SevenNet-l3i5 (machine-learned potential) predicts that AgAl2Cu3Ga2Te8 in C2 (+0.8% biaxial strain parallel to (001)) has a strain energy of 0.932 meV per atom and an average in-plane normal stress (+ tensile, − compressive) of 0.642 GPa.
DFT-LDA predicts that P3SSc4 in Cmmm (-0.8% biaxial strain parallel to (100)) has a N(E) within ~0.2 eV of E_F of 0.208 states/eV per atom, a strain energy of 1.609 meV per atom and an average in-plane normal stress (+ tensile, − compressive) of -1.919 GPa.
HSE06 hybrid DFT gives Cu2FeGa in P4/mmm a calculated band-gap energy of 0.00 eV.
MACE-MPA-0 (machine-learned potential) predicts that MnCo2In3 in P4/mmm has a lowest ω_opt(Γ) (< 0 if imaginary) of 80.49 cm^-1.
r2SCAN meta-GGA gives InPd4SbSn2 in Pmm2 a bulk modulus of 112 GPa.
PET-OMat-S (machine-learned potential) gives MoPt2-type Pt2V a bulk modulus of 233 GPa.
PET-MAD-S 1.6 (machine-learned potential) predicts that Ga2HfNb2Zr in P4/nmm has a volume of 18.9 Å³/atom.
SevenNet-l3i5 (machine-learned potential) predicts that WAu4 in I4/m has a ΔE_f of 0.39 eV/atom.
DFT-LDA predicts that bromoform (CHBr3) in P63 has a lowest ω_opt(Γ) (< 0 if imaginary) of 38.39 cm^-1.
r2SCAN meta-GGA gives AlGaIn2S4 in P1 a theoretical density of 3.813 g/cm³, a nearest-neighbor distance averaged over all atoms of 2.436 angstrom, an a-axis length of 8.088 angstrom, a length of lattice vector b of 8.269 angstrom and a lattice constant c of 10.53 angstrom.
SevenNet-0 (machine-learned potential) gives Cu2U in Cmcm a ΔE_f of 0.19 eV/atom.
DFT (PBEsol) gives RuV7 in I4/mmm a volume of 12.9 Å³/atom.
PET-OMat-S (machine-learned potential) predicts that As2CoMg2O8 in P-1 has a G_VRH of 36.16 GPa, a VRH-averaged elastic modulus E of 92.35 GPa, a Voigt-Reuss-Hill Poisson ratio ν_VRH of 0.277, a longitudinal acoustic velocity (polycrystalline average) of 5.502 km/s, a transverse sound velocity v_t of the polycrystalline aggregate of 3.056 km/s and a Debye temperature from elastic wave velocities of 434.2 K.
PET-OMat-S (machine-learned potential) predicts that Mg2Pb2S2SeTe in Pm has a ΔE_f of -0.81 eV/atom.
MS2 predicts that AlHfMo3Nb3 in R3 (remark: doubtful: the average over energy may be far from the value at the Fermi level itself, and can even change the other way) has a N(E) within ~0.2 eV of E_F of 0.609 states/eV per atom.
HSEsol predicts that AgAlBaF6 in P312 has an average electron effective mass of 0.60 m_e.